First-principles data

Crystal & Space group & Functional & Result \\
\hline
ordered Mg0.6Zn0.4 & P-3m1 & PET-MAD-S 1.6 (machine-learned potential) & lowest Γ-point phonon frequency excluding acoustic modes (imaginary reported as negative) 112.3 cm^-1 \\
Li2HgSnSSe3 & Cm & PET-OMAD-S (machine-learned potential) & formation energy per atom -0.69 eV per atom \\